CoIr2Pd (space group R-3m) by r²SCAN => magnitude of the Co spin magnetic moment with spin-orbit coupling 2.08 μB, magnitude of the Ir spin magnetic moment with spin-orbit coupling 0.36 μB
Nb₄InC₂N (space group P-6m2, No. 187) by r²SCAN => occupation n_4d per Nb atom 3.6, centroid of the occupied Nb 4d PDOS (E_F = 0) -3.59 eV, occupation n_5s per In atom 1.1, centroid of the occupied In 5s PDOS (E_F = 0) -6.17 eV, occupation n_5p per In atom 2.1, centroid of the occupied In 5p PDOS (E_F = 0) -3.47 eV
RbCeCu₂F₈ (space group I422, No. 97) by r2SCAN+U => average Bader volume per Rb atom 23.5 Å3, average Bader volume per Ce atom 16.4 Å3, average Bader volume per Cu atom 11.8 Å3, average Bader volume per F atom 14.7 Å3
NaBaSb (space group P-62m, No. 189) by r2SCAN+rVV10 => computed band gap 1.12 eV
ScPS (space group Pnma, No. 62) by r²SCAN => average Bader volume per Sc atom 10.1 Å3, average Bader volume per P atom 18.5 Å3, average Bader volume per S atom 22.5 Å3
LiAc₂PuS₅ (space group Cmc2₁, No. 36) by r²SCAN => NN Li–S separation 2.37 Å, NN Pu–S separation 2.69 Å, NN Ac–S separation 3.00 Å
SrNiF₅ (space group P2₁2₁2₁, No. 19) by r2SCAN+U => Ni magnetic moment 0.93 μB
GdPoCl (space group P4/nmm, No. 129) by r2SCAN+rVV10 => electron effective mass for density of states calculations 0.58 m0, effective density of states in the conduction band at 300 K 1.1e+19 cm⁻³, E(next same-spin CB) − E(lowest CB) 0.29 eV, effective mass of a hole (m*_h) 0.45 m0, m_h* (DOS) 0.93 m0, hole effective density of states (Nv) at 300 K 2.2e+19 cm⁻³
MgPdAl (space group Pbcm, No. 57) by r²SCAN => Pd 4d contribution to N(E_F) in states per eV per Pd atom 0.12, Al 3p contribution to N(E_F) in states per eV per Al atom 0.36
Y3PdAu2In3 (space group P-62m) by r²SCAN => average QTAIM charge of Y 1.73 e, average QTAIM charge of Pd -1.21 e, average QTAIM charge of Au -1.80 e, average QTAIM charge of In -0.13 e
Mg₃₀CdZnO₃₂ (space group P4/mmm, No. 123) by r²SCAN => NN Mg–O separation 2.00 Å, NN Zn–O separation 2.12 Å, NN Cd–O separation 2.23 Å
YMg₃Ag (space group P2₁/m, No. 11) by r²SCAN => unscreened free-electron (Drude) plasma energy 3.66 eV, smallest eigenvalue of the unscreened plasma frequency tensor 3.21 eV, lowest plasmon energy 10.65 eV, localized surface plasmon resonance quality factor −ε_1/ε_2 at 633 nm 0.56, α_s (opaque sample) 30 %, light transmittance τ_v of a 10 nm layer 25 %
Ba2PCl (space group R-3m) by r2SCAN+rVV10 shifted to the HSE06 gap => computed E_onset − E_g 0.01 eV, direct absorption edge (α = 10 μm⁻¹) 2.52 eV, direct contribution to the absorption coefficient at 589 nm 6.7 per μm, ideal solar conversion efficiency of a 0.5 micron thick PV cell without phonon-assisted absorption 25.8 %
Sr₈Al (space group I4/mmm, No. 139) by r²SCAN => volume-normalised absorption cross-section of a small spherical particle in water over 400–700 nm 51 μm²/μm³, volume-normalised absorption cross-section of a small spherical particle in water over 700–1350 nm 8.2 μm²/μm³
CrHfN (space group P4/nmm) by r²SCAN => electric field gradient V_zz at Cr -1.36 ×10²¹ V/m², EFG asymmetry (Cr) 0.00, Cr NQCC (absolute value) 4.92 MHz, frequency of the uppermost Cr NQR line 2.46 MHz, electric field gradient V_zz at Hf 11.4 ×10²¹ V/m², EFG asymmetry (Hf) 0.00
BaIn6 (space group P4/nbm) by r²SCAN => spectral width of the hyperbolic regime 0.00 eV, interband ε_2 averaged over 800–2500 nm 39